Calculated properties

PBE0 predicts that Ba8Zn7Tc(CO3)8F16 (space group P-6) has a density ρ of 4.93 g/cm³ and a decomposition energy (negative if stable) of 41 meV atom⁻¹.
r2SCAN+rVV10 predicts that La8Te2S2I5 (space group P-3m1) has a density ρ of 6.14 g/cm³, a cohesive energy (E_coh) of 4.80 eV atom⁻¹ and a N(EF) of 0.634 per eV per atom.
r2SCAN predicts that AuScO2 (space group P6_3/mmc) has a density ρ of 8.24 g/cm³, a decomposition energy (negative if stable) of 17 meV atom⁻¹ and a cohesive energy (E_coh) of 5.71 eV atom⁻¹.
r2SCAN predicts that Sr4AlSn5O16 (space group Cm) has a density ρ of 5.27 g/cm³, a decomposition energy (negative if stable) of 169 meV atom⁻¹ and a cohesive energy (E_coh) of 5.06 eV atom⁻¹.
r2SCAN+rVV10 predicts that Cu2HgO4 (space group I41/a) has a density ρ of 8.50 g/cm³, a decomposition energy (negative if stable) of -12 meV atom⁻¹ and a cohesive energy (E_coh) of 3.53 eV atom⁻¹.
r2SCAN+rVV10 gives MgC4N6 (space group Pnnm) a density ρ of 1.65 g/cm³ and a cohesive energy (E_coh) of 5.60 eV atom⁻¹.
r2SCAN predicts that Nb3Mo7 (space group P4/mmm) has a density ρ of 9.69 g/cm³, a decomposition energy (negative if stable) of -3 meV atom⁻¹, a cohesive energy (E_coh) of 5.98 eV atom⁻¹ and a N(EF) of 0.42 per eV per atom.
r2SCAN predicts that Ta18Al6C12O (space group P-62m) (without spin polarization) has a density ρ of 12.44 g/cm³, a cohesive energy (E_coh) of 7.73 eV atom⁻¹ and a N(EF) of 0.105 per eV per atom.
r2SCAN gives Sm2CoC (space group Immm) a density ρ of 7.04 g/cm³, a decomposition energy (negative if stable) of -8 meV atom⁻¹ and a N(EF) of 0.56 per eV per atom.
r2SCAN gives Co3RuGa4 (space group Pmmm) a density ρ of 9.46 g/cm³, a decomposition energy (negative if stable) of 28 meV atom⁻¹, a cohesive energy (E_coh) of 4.21 eV atom⁻¹ and a N(EF) of 0.25 per eV per atom.
r2SCAN+rVV10 gives AgHg8Zn3Se12 (space group P1) a density ρ of 7.37 g/cm³, a decomposition energy (negative if stable) of 45 meV atom⁻¹, a cohesive energy (E_coh) of 2.28 eV atom⁻¹ and a N(EF) of 0.27 per eV per atom.
r2SCAN predicts that Mn4Al11 (space group P-1) has a density ρ of 4.02 g/cm³, a decomposition energy (negative if stable) of 9 meV atom⁻¹, a cohesive energy (E_coh) of 3.72 eV atom⁻¹ and a N(EF) of 0.30 per eV per atom.